Relaxed structures from a DFT study of an ordered monolayer of the phosphonic acid C11H23O3P (R-PO(OH)2 → RPO3H* + ½ H2, R = undec-10-enyl) on bare Rh(111)

They can include metastable forms, forms that only their symmetry keeps from distorting, and reference structures, such as a clean host or a free molecule. Many lattices were held, and may come from another functional. Learned potentials proposed many of the starting structures, and made any amorphous part.

A slab (22 C, 44 H, 6 O, 2 P and 28 Rh atoms), relaxed in rev-vdW-DF2 with the first 14 atoms held:
102
Lattice="-6.6964 -6.9591 0 4.0178 -2.3197 0 0 0 42" pbc="T T F"
Rh -2.678 -7.732 1
Rh -4.018 -5.413 1
Rh -1.339 -5.413 1
Rh -2.679 -3.093 1
Rh 0 -3.093 1
Rh 2.679 -3.093 1
Rh 1.339 -0.773 1
Rh -5.357 -6.186 3.187
Rh -2.678 -6.186 3.187
Rh 0 -6.186 3.187
Rh -1.339 -3.866 3.187
Rh 1.339 -3.866 3.187
Rh 0 -1.546 3.187
Rh 2.679 -1.546 3.187
Rh -0.001 -4.643 5.34
Rh -1.336 -2.319 5.33
Rh -2.676 -9.275 5.366
Rh -4.018 -6.956 5.385
Rh -1.33 -6.953 5.4
Rh -2.68 -4.648 5.362
Rh 1.35 -2.315 5.367
Rh -2.671 -7.739 7.515
Rh -2.675 -3.087 7.483
Rh -0.007 -3.113 7.477
Rh 2.656 -3.126 7.527
Rh -4.015 -5.422 7.601
Rh -1.32 -5.403 7.579
Rh 1.344 -0.788 7.561
O 2.683 -3.485 9.582
O -3.842 -5.549 9.709
O -1.293 -5.077 9.713
O 1.238 -0.87 9.691
H -3.937 -7.957 10.183
H 0.139 -5.372 10.254
P -0.137 -0.555 10.306
O -2.979 -8.246 10.384
P -2.661 -4.872 10.408
O -2.934 -3.316 10.551
H -0.022 -2.293 11.887
H -2.323 -6.599 11.975
C -0.123 -1.197 11.989
C -2.495 -5.514 12.092
H -4.726 -7.725 12.337
H -0.414 -4.963 12.395
H 2.899 -3.323 12.432
H -3.477 -5.387 12.586
C 1.003 -0.619 12.849
H -5.825 -6.483 12.944
C -1.378 -4.87 12.927
H -1.569 -3.787 13.04
H 1.173 -2.351 14.131
H -1.149 -6.619 14.183
C 1.077 -1.252 14.237
C -1.243 -5.521 14.309
H -3.506 -7.851 14.493
H 0.882 -5.174 14.522
H 0.128 -1.08 14.784
H -2.173 -5.363 14.889
C -4.446 -7.678 15.054
C -0.044 -5.009 15.109
H -4.538 -6.578 15.153
H -0.127 -3.913 15.239
H 2.448 -2.445 16.339
C -4.327 -8.304 16.44
H -3.861 -4.45 16.356
C 0.105 -5.67 16.482
H -2.2 -7.98 16.648
H -1.774 -3.061 16.642
H 1.441 -1.157 17.015
H -0.805 -5.478 17.083
C -3.125 -7.784 17.225
H -3.196 -6.682 17.314
C -2.681 -2.872 17.252
H 1.284 -4.093 17.379
H -2.474 -4.628 18.508
H 3.781 -2.54 18.525
C -2.992 -8.398 18.616
C -2.513 -3.527 18.625
H -0.366 -3.264 18.736
H -4.878 -5.776 18.819
H -3.916 -8.204 19.197
H 0.613 -5.642 19.247
C -1.784 -7.871 19.386
H -1.839 -6.767 19.447
C -1.258 -3.049 19.357
H -1.293 -1.948 19.463
H -1.059 -4.781 20.645
H -5.635 -7.233 20.735
C -1.076 -3.677 20.748
C -5.682 -6.128 20.804
H 1.122 -3.442 20.881
H -3.506 -5.821 21.045
H -2.576 -8.212 21.384
H -1.945 -3.433 21.385
C 0.187 -3.221 21.415
C -4.473 -5.611 21.523
C 0.248 -2.556 22.572
C -4.494 -4.906 22.657
H 1.202 -2.237 23.002
H -3.578 -4.539 23.124
H -0.658 -2.31 23.135
H -1.42 -6.991 23.161

A slab (22 C, 44 H, 6 O, 2 P and 28 Rh atoms), relaxed in rev-vdW-DF2 with the first 14 atoms held:
102
Lattice="-6.6964 -6.9591 0 4.0178 -2.3197 0 0 0 42" pbc="T T F"
Rh -2.678 -7.732 1
Rh -4.018 -5.413 1
Rh -1.339 -5.413 1
Rh -2.679 -3.093 1
Rh 0 -3.093 1
Rh 2.679 -3.093 1
Rh 1.339 -0.773 1
Rh -5.357 -6.186 3.187
Rh -2.678 -6.186 3.187
Rh 0 -6.186 3.187
Rh -1.339 -3.866 3.187
Rh 1.339 -3.866 3.187
Rh 0 -1.546 3.187
Rh 2.679 -1.546 3.187
Rh -4.016 -6.958 5.337
Rh 0 -0.005 5.329
Rh -1.333 -6.953 5.359
Rh -2.679 -4.649 5.404
Rh -0.004 -4.638 5.388
Rh -1.344 -2.322 5.368
Rh 1.338 -2.331 5.372
Rh -5.343 -7.716 7.479
Rh -2.682 -7.735 7.475
Rh -2.671 -3.092 7.515
Rh 2.696 -3.055 7.534
Rh -4.019 -5.434 7.573
Rh -1.329 -5.409 7.602
Rh 0.013 -3.087 7.574
O 3.06 -2.856 9.587
O -4.352 -5.669 9.685
O -1.107 -5.508 9.705
O 0.025 -2.926 9.711
H 0.924 -4.129 10.227
H -3.292 -6.703 10.311
P -0.903 -1.868 10.336
P -1.098 -6.858 10.426
O -2.366 -2.487 10.46
O -2.589 -7.314 10.725
H -3.248 -4.235 11.81
H 0.743 -1.224 11.898
C -0.296 -6.727 12.038
C -0.306 -1.554 12.01
H -4.294 -6.558 12.356
H 0.06 -3.645 12.442
H 3.144 -3.012 12.406
H -0.673 -5.815 12.534
C -4.495 -5.64 12.935
C -0.41 -2.773 12.933
H -1.475 -3.033 13.079
H -1.525 -8.025 13.278
H -2.506 -5.529 13.769
C -3.547 -5.613 14.135
H 1.33 -2.321 14.133
C 0.26 -2.557 14.29
H -3.495 -7.754 14.42
H -3.73 -4.701 14.736
H 0.495 -4.67 14.65
H -0.178 -1.669 14.789
C -3.668 -6.845 15.03
C 0.135 -3.778 15.2
H -4.705 -6.928 15.408
H -0.935 -3.967 15.419
H -1.658 -6.767 15.834
C -2.697 -6.836 16.21
H 1.986 -3.504 16.285
H -2.652 -8.978 16.521
C 0.913 -3.66 16.511
H -2.86 -5.92 16.812
H -2.983 -3.473 16.836
C -2.834 -8.06 17.115
H 0.584 -2.755 17.059
C 0.756 -4.886 17.409
H -3.88 -8.135 17.471
H -0.312 -5.013 17.675
H -4.863 -5.656 17.973
C -1.895 -8.037 18.32
H -1.355 -2.401 18.42
C 1.593 -4.825 18.686
H 0.848 -0.896 18.693
H -2.073 -7.111 18.902
H -2.324 -4.643 19.032
C -6.085 -6.922 19.243
H 1.333 -3.909 19.255
H 3.566 -2.365 19.541
C -2.612 -3.728 19.584
H -3.686 -3.841 19.828
H -4.149 -6.791 20.244
C -5.222 -6.836 20.507
H -0.732 -3.569 20.681
C -1.815 -3.647 20.891
H -5.451 -5.87 21.005
H -2.094 -2.702 21.401
C 1.224 -1 21.47
H 0.176 -1.307 21.577
C -2.078 -4.801 21.815
H -3.127 -5.114 21.896
H -3.486 -8.297 22.139
C 2.155 -1.619 22.201
C -1.157 -5.439 22.542
H -0.102 -5.152 22.508
H 1.897 -2.413 22.906
H -1.422 -6.257 23.217

A slab (22 C, 44 H, 6 O, 2 P and 28 Rh atoms), relaxed in rev-vdW-DF2 with the first 14 atoms held:
102
Lattice="-6.6964 -6.9591 0 4.0178 -2.3197 0 0 0 42" pbc="T T F"
Rh -2.678 -7.732 1
Rh -4.018 -5.413 1
Rh -1.339 -5.413 1
Rh -2.679 -3.093 1
Rh 0 -3.093 1
Rh 2.679 -3.093 1
Rh 1.339 -0.773 1
Rh -5.357 -6.186 3.187
Rh -2.678 -6.186 3.187
Rh 0 -6.186 3.187
Rh -1.339 -3.866 3.187
Rh 1.339 -3.866 3.187
Rh 0 -1.546 3.187
Rh 2.679 -1.546 3.187
Rh -1.344 -6.964 5.335
Rh -2.677 -4.644 5.331
Rh -4.022 -6.973 5.384
Rh 0.004 -4.634 5.354
Rh -1.343 -2.324 5.386
Rh 1.333 -2.316 5.388
Rh 4.012 -2.321 5.377
Rh -4.004 -5.399 7.478
Rh -1.348 -5.416 7.475
Rh -2.688 -3.112 7.531
Rh 2.68 -3.082 7.511
Rh -5.36 -7.723 7.599
Rh -2.662 -7.697 7.573
Rh 0.002 -3.092 7.575
O -3.051 -3.341 9.585
O -2.346 -7.49 9.694
O -0.005 -3.264 9.71
O 1.112 -0.688 9.701
H -0.918 -2.085 10.244
H -3.396 -6.463 10.311
P 0.908 -4.333 10.342
P -5.591 -6.3 10.427
O 2.373 -3.73 10.494
O -4.099 -5.837 10.707
H 3.274 -1.989 11.834
H -0.79 -4.898 11.879
C -2.356 -8.764 12.046
C 0.279 -4.645 12.004
H -2.403 -6.616 12.379
H 0.782 -5.554 12.384
H -5.978 -7.353 12.533
H 0.075 -2.54 12.472
C -2.172 -7.534 12.947
C 0.461 -3.457 12.955
H 1.541 -3.288 13.125
H -1.115 -7.455 13.259
H -4.133 -7.68 13.843
H -1.337 -3.762 14.118
C -3.082 -7.582 14.176
C -0.251 -3.642 14.296
H -3.135 -5.442 14.46
H -0.262 -1.524 14.713
H -2.865 -8.493 14.768
H 0.086 -4.583 14.775
C -2.945 -6.349 15.067
C -0.017 -2.466 15.244
H -1.898 -6.264 15.418
H 1.061 -2.402 15.493
H -4.933 -6.414 15.923
C -3.884 -6.354 16.272
H -1.914 -2.571 16.277
C -0.837 -2.534 16.532
H -3.886 -4.211 16.575
H -3.713 -7.272 16.869
H 3.249 -2.728 16.92
H -0.617 -3.482 17.063
C -3.712 -5.13 17.169
H -2.659 -5.073 17.508
C -0.578 -1.353 17.468
H 0.494 -1.33 17.744
H -1.671 -7.494 18.057
C -4.633 -5.13 18.388
H 1.516 -3.736 18.46
H -0.64 -5.309 18.747
C 2.588 -3.698 18.736
H -4.463 -6.056 18.974
H 2.588 -1.562 19.11
C -0.409 -6.241 19.299
H -1.229 -2.313 19.298
H -3.358 -3.854 19.579
C 2.837 -2.497 19.649
H -0.102 -0.115 19.889
H -2.329 -6.346 20.332
C -1.251 -6.307 20.577
H 0.956 -2.615 20.749
C 2.041 -2.56 20.958
H -1.022 -7.269 21.082
C -0.98 -5.176 21.525
H 2.301 -3.511 21.468
H 0.072 -4.879 21.62
C 2.328 -1.41 21.879
H -3.315 -8.073 21.958
H -2.957 -4.814 22.21
C -1.899 -4.543 22.26
C -5.279 -7.713 22.604
H 0.359 -1.025 22.569
H -1.628 -3.745 22.955
H -5.001 -6.899 23.276

A slab (11 C, 22 H, 3 O, 1 P and 16 Rh atoms), relaxed in rev-vdW-DF2 with the first 8 atoms held:
53
Lattice="-2.6785 -4.6394 0 4.0178 -2.3197 0 0 0 42" pbc="T T F"
Rh 1.339 -5.413 1
Rh 0 -3.093 1
Rh 2.679 -3.093 1
Rh 1.339 -0.773 1
Rh -1.339 -3.866 3.187
Rh 1.339 -3.866 3.187
Rh 0 -1.547 3.187
Rh 2.679 -1.547 3.187
Rh -2.675 -4.64 5.354
Rh 0.009 -4.639 5.366
Rh -1.334 -2.334 5.384
Rh 1.341 -2.323 5.35
Rh 2.693 -3.089 7.491
Rh 1.34 -0.781 7.505
Rh 1.346 -5.428 7.559
Rh 0.02 -3.073 7.559
O 0.326 -3.036 9.648
O 1.202 -5.477 9.703
H -1.881 -4.269 10.231
O -1.167 -4.973 10.447
P 0.31 -4.394 10.353
H -1.018 -1.785 11.504
H 2.265 -2.541 11.853
C 0.887 -4.197 12.047
C 2.292 -3.595 12.185
H 0.851 -5.208 12.491
H 0.138 -3.593 12.589
H 0.886 -1.323 13.21
H -2.481 -4.397 13.617
C 2.778 -3.7 13.634
H -1.264 -2.444 13.941
C 0.164 -0.83 13.887
H 2.057 -3.19 14.303
H 0.06 -5.565 14.969
C 0.606 -0.995 15.342
H -0.655 -4.001 15.361
C -0.68 -5.075 15.631
H 0.582 -2.069 15.608
H -0.131 -0.508 16.009
H 1.882 -5.118 16.694
C -0.243 -5.236 17.087
H 1.145 -3.57 17.104
C 1.139 -4.645 17.365
H 2.44 -1.669 17.362
H -0.991 -4.762 17.752
H -0.287 -2.326 18.312
C 1.588 -4.822 18.821
H 1.522 -5.901 19.064
C -1.028 -2.029 19.067
H 0.889 -4.31 19.506
C -0.621 -1.305 20.113
H 0.428 -1.026 20.239
H 2.701 -3.298 20.892

A slab (11 C, 22 H, 3 O, 1 P and 16 Rh atoms), relaxed in rev-vdW-DF2 with the first 8 atoms held:
53
Lattice="-2.6785 -4.6394 0 4.0178 -2.3197 0 0 0 42" pbc="T T F"
Rh 1.339 -5.413 1
Rh 0 -3.093 1
Rh 2.679 -3.093 1
Rh 1.339 -0.773 1
Rh -1.339 -3.866 3.187
Rh 1.339 -3.866 3.187
Rh 0 -1.547 3.187
Rh 2.679 -1.547 3.187
Rh 0.006 -4.654 5.382
Rh -2.672 -4.64 5.367
Rh -1.338 -2.324 5.351
Rh 1.343 -2.322 5.353
Rh 0.014 -3.089 7.49
Rh 2.679 -3.102 7.508
Rh 1.359 -5.392 7.564
Rh 1.347 -0.788 7.553
O 1.649 -5.371 9.664
O 1.2 -0.847 9.688
H 2.118 -1.978 10.191
P -2.391 -4.422 10.339
O 2.828 -2.695 10.38
H 0.226 -3.861 11.537
C -1.855 -4.286 12.052
H -0.7 -2.463 12.104
C -0.532 -3.541 12.277
H 0.899 -0.689 12.412
H 1.346 -6.134 12.625
H 1.961 -2.988 13.324
C -0.016 -3.795 13.698
H 0.249 -4.864 13.798
C 1.18 -2.937 14.109
H 0.863 -1.878 14.166
H -0.839 -3.632 14.422
H 3.681 -2.364 15.169
H 2.155 -4.384 15.391
C 1.774 -3.348 15.458
C 2.89 -2.425 15.944
H -0.185 -6.036 16.054
H 0.968 -3.374 16.219
H -1.279 -4.183 17.029
H -0.088 -1.571 17.154
C 3.513 -2.871 17.267
C -2.093 -4.25 17.778
H 1.519 -5.546 17.878
H 2.721 -2.96 18.036
H 0.479 -3.738 19.003
H 1.549 -1.089 19.017
C -1.515 -4.695 19.129
C -0.42 -3.805 19.633
H -2.327 -4.743 19.876
C -0.468 -3.103 20.768
H 0.362 -2.469 21.088
H -1.344 -3.141 21.422

A slab (11 C, 22 H, 3 O, 1 P and 16 Rh atoms), relaxed in rev-vdW-DF2 with the first 8 atoms held:
53
Lattice="-2.6785 -4.6394 0 4.0178 -2.3197 0 0 0 42" pbc="T T F"
Rh 1.339 -5.413 1
Rh 0 -3.093 1
Rh 2.679 -3.093 1
Rh 1.339 -0.773 1
Rh -1.339 -3.866 3.187
Rh 1.339 -3.866 3.187
Rh 0 -1.547 3.187
Rh 2.679 -1.547 3.187
Rh -2.674 -4.639 5.351
Rh 0.002 -4.637 5.364
Rh -1.332 -2.316 5.359
Rh 1.339 -2.324 5.382
Rh -1.322 -5.404 7.537
Rh 1.344 -5.41 7.478
Rh 2.693 -3.09 7.523
Rh -0.008 -3.116 7.573
O -0.2 -3.07 9.74
O 2.871 -2.974 9.673
O 1.328 -1.013 9.937
H 2.045 -1.754 9.951
P -0.121 -1.643 10.253
H 0.852 -6.359 11.885
C -0.334 -1.564 12.045
H 2.641 -4.199 12.234
H 0.322 -2.313 12.523
H -1.669 -4.602 12.623
C -0.079 -0.148 12.591
H 0.57 -4.722 13.706
H 2.223 -2.4 13.906
C 3.315 -2.225 13.966
C 0.892 -5.447 14.481
H 1.982 -5.293 14.607
H -0.319 -0.644 14.696
H 0.15 -2.979 15.51
H -0.913 -5.266 15.66
C 0.176 -5.125 15.792
C 0.448 -3.706 16.292
H 1.538 -3.568 16.43
H 0.482 -5.852 16.571
H -0.306 -1.215 17.36
H -1.362 -3.498 17.466
C -0.27 -3.371 17.599
C 0.027 -1.961 18.108
H 1.122 -1.83 18.202
H 0.027 -4.109 18.371
H 2.294 -4.068 19.396
C -0.624 -1.656 19.462
H -1.884 -4.646 19.841
C 3.769 -2.626 20.003
H -0.298 -2.436 20.181
C 2.959 -1.799 20.669
H 1.916 -2.057 20.872
H 0.635 -5.483 21.061

A slab (11 C, 22 H, 3 O, 1 P and 16 Rh atoms), relaxed in rev-vdW-DF2 with the first 8 atoms held:
53
Lattice="2.6785 4.6394 0 -5.3571 0 0 0 0 42" pbc="T T F"
Rh -2.679 1.546 1
Rh 0 1.546 1
Rh -1.339 3.866 1
Rh 1.339 3.866 1
Rh -4.018 0.773 3.187
Rh -1.339 0.773 3.187
Rh -2.679 3.093 3.187
Rh 0 3.093 3.187
Rh -2.675 0.003 5.366
Rh -4.016 2.319 5.369
Rh -1.327 2.313 5.364
Rh 2.672 4.631 5.376
Rh -0.002 1.531 7.546
Rh -2.664 1.559 7.526
Rh -1.339 3.864 7.488
Rh 1.33 3.873 7.59
O 0.153 1.367 9.638
O 1.133 3.777 9.818
O -2.675 1.793 9.98
H -2.438 0.831 10.11
P 1.165 2.317 10.268
H -4.519 0.026 11.851
C 0.901 2.187 12.052
H -0.165 2.441 12.195
C -4.167 0.774 12.587
H 1.498 2.955 12.574
H -3.073 0.634 12.681
H -0.586 0.558 13.793
H -1.938 2.995 13.761
C -4.845 0.502 13.933
C -1.799 3.782 14.529
H -4.592 1.303 14.655
H -0.718 3.768 14.775
H 1.667 3.412 15.507
H -2.307 1.282 15.583
C -2.613 3.417 15.77
C -2.233 2.062 16.366
H -2.497 4.205 16.538
H -1.166 2.081 16.667
H -4.155 1.622 17.253
H -0.081 4.163 17.375
C -3.092 1.656 17.564
C -2.696 0.305 18.158
H -3.035 2.433 18.35
H -1.635 0.332 18.472
H -1.945 4.54 19.04
H -0.583 2.356 19.173
C -0.883 4.538 19.36
C -0.532 3.183 19.895
H -3.47 0.657 20.157
C -0.156 2.92 21.149
H 0.09 1.906 21.474
H -0.086 3.711 21.902

A slab (11 C, 22 H, 3 O, 1 P and 20 Rh atoms), relaxed in rev-vdW-DF2 with the first 10 atoms held:
57
Lattice="-5.3571 -4.6394 0 4.0178 -2.3197 0 0 0 42" pbc="T T F"
Rh -1.339 -5.413 1
Rh -2.679 -3.093 1
Rh 0 -3.093 1
Rh 2.679 -3.093 1
Rh 1.339 -0.773 1
Rh -4.018 -3.866 3.187
Rh -1.339 -3.866 3.187
Rh 1.339 -3.866 3.187
Rh 0 -1.547 3.187
Rh 2.679 -1.547 3.187
Rh -1.342 -2.32 5.339
Rh -2.679 -4.654 5.392
Rh -5.352 -4.635 5.37
Rh -0.004 -4.644 5.35
Rh 1.343 -2.313 5.358
Rh -2.658 -3.069 7.504
Rh 0.006 -3.085 7.502
Rh 2.671 -3.11 7.512
Rh -1.325 -5.384 7.573
Rh 1.343 -0.786 7.581
O -0.995 -5.33 9.656
O 1.206 -0.821 9.714
H 2.187 -1.907 10.304
P -4.996 -4.355 10.394
O 2.898 -2.583 10.591
H -2.238 -3.905 11.308
H 0.965 -4.692 11.609
C -4.285 -4.112 12.029
C -2.926 -3.395 12.007
H -4.193 -5.117 12.479
H -1 -5.874 12.64
H -0.255 -3.071 12.787
H -1.12 -1.568 13.12
C -2.314 -3.345 13.408
C -0.979 -2.604 13.483
H -2.18 -4.378 13.787
H -3.032 -2.867 14.104
H 1.66 -2.236 14.339
H 0.744 -0.769 14.72
C -0.404 -2.592 14.902
C 0.907 -1.817 15.037
H -0.253 -3.633 15.247
H -1.152 -2.159 15.595
H -1.822 -6.043 15.949
H -2.793 -4.601 16.274
C 1.468 -1.821 16.459
C -2.611 -5.638 16.614
H 1.655 -2.863 16.784
H 0.696 -1.426 17.149
H 0.03 -5.117 17.653
C -2.094 -5.604 18.061
C -0.852 -4.779 18.218
H 3.462 -2.005 18.387
H -2.885 -5.21 18.725
C -0.761 -3.677 18.967
H 0.168 -3.107 19.04
H -1.616 -3.311 19.544

A slab (11 C, 22 H, 3 O, 1 P and 20 Rh atoms), relaxed in rev-vdW-DF2 with the first 10 atoms held:
57
Lattice="-5.3571 -4.6394 0 4.0178 -2.3197 0 0 0 42" pbc="T T F"
Rh -1.339 -5.413 1
Rh -2.679 -3.093 1
Rh 0 -3.093 1
Rh 2.679 -3.093 1
Rh 1.339 -0.773 1
Rh -4.018 -3.866 3.187
Rh -1.339 -3.866 3.187
Rh 1.339 -3.866 3.187
Rh 0 -1.547 3.187
Rh 2.679 -1.547 3.187
Rh 4.014 -2.318 5.341
Rh -2.675 -4.636 5.356
Rh 0.004 -4.637 5.369
Rh -1.341 -2.333 5.388
Rh 1.332 -2.325 5.352
Rh -4.014 -5.41 7.499
Rh -1.349 -5.433 7.524
Rh 2.698 -3.074 7.503
Rh -2.674 -3.104 7.567
Rh 0.015 -3.063 7.577
O -2.821 -3.171 9.709
O 0.261 -3.066 9.687
H -1.937 -4.361 10.132
O -1.226 -5.088 10.259
P 0.242 -4.452 10.331
H 1.659 -3.661 12.006
C 0.726 -4.254 12.059
H -2.412 -3.912 12.264
H -0.926 -6.554 12.403
H -0.029 -3.615 12.551
C -3.059 -3.233 12.845
C -4.319 -3.985 13.281
H 1.915 -1.321 13.371
H -2.486 -2.972 13.753
H -0.913 -5.642 13.924
H -0.527 -1.604 13.919
C -3.962 -5.258 14.051
C 0.203 -1.316 14.702
H -3.226 -5.004 14.841
H 1.102 -3.281 14.846
H -1.352 -3.476 15.45
H -0.327 -0.602 15.359
C 0.599 -2.554 15.512
C -0.581 -3.232 16.206
H 0.318 -5.201 16.26
H 1.355 -2.272 16.271
H -2.148 -5.403 16.704
H -1.057 -2.519 16.905
C -0.208 -4.514 16.952
C -1.434 -5.232 17.535
H -4.577 -4.942 17.541
H 0.509 -4.285 17.763
C -1.107 -6.549 18.171
H -1.952 -4.581 18.26
C -1.423 -6.903 19.42
H 0.189 -0.922 19.824
H -1.964 -6.223 20.085

A slab (11 C, 22 H, 3 O, 1 P and 20 Rh atoms), relaxed in rev-vdW-DF2 with the first 10 atoms held:
57
Lattice="-5.3571 -4.6394 0 4.0178 -2.3197 0 0 0 42" pbc="T T F"
Rh -1.339 -5.413 1
Rh -2.679 -3.093 1
Rh 0 -3.093 1
Rh 2.679 -3.093 1
Rh 1.339 -0.773 1
Rh -4.018 -3.866 3.187
Rh -1.339 -3.866 3.187
Rh 1.339 -3.866 3.187
Rh 0 -1.547 3.187
Rh 2.679 -1.547 3.187
Rh -2.685 -4.64 5.339
Rh 0.001 -4.634 5.355
Rh -1.337 -2.315 5.372
Rh 1.333 -2.332 5.392
Rh 4.009 -2.323 5.355
Rh -4.001 -5.387 7.511
Rh -1.338 -5.407 7.503
Rh -2.693 -3.106 7.506
Rh -0.01 -3.105 7.576
Rh 2.687 -3.069 7.581
O -0.335 -3.175 9.657
O 2.832 -3.041 9.718
H 1.845 -1.969 10.313
P -0.35 -1.832 10.4
O 1.133 -1.295 10.609
H 0.905 -4.592 11.302
H -2.308 -3.81 11.602
C -2.429 -2.788 12.002
C -1.068 -2.078 12.031
H -1.157 -1.073 12.483
H -0.338 -2.64 12.643
H -1.082 -5.419 12.753
H -4.257 -4.605 13.122
C -3.048 -2.835 13.4
C -0.373 -5.882 13.467
H 0.844 -4.121 13.779
H -2.339 -3.321 14.1
H 2.327 -1.558 14.279
H -0.811 -0.712 14.713
C -0.971 -5.866 14.875
C 3.059 -1.973 15.002
H -1.111 -4.817 15.203
H -4.261 -3.981 15.588
H 0.404 -2.262 15.867
H 1.299 -3.736 16.255
C 2.475 -1.921 16.413
C 1.158 -2.682 16.562
H -3.029 -5.505 16.71
H 3.216 -2.33 17.126
H -1.509 -3.055 17.471
C 0.604 -2.646 17.994
C -0.697 -3.378 18.139
H 0.465 -1.585 18.287
H 1.348 -3.071 18.693
C -0.922 -4.378 18.995
H -1.891 -4.879 19.053
H -0.14 -4.729 19.676
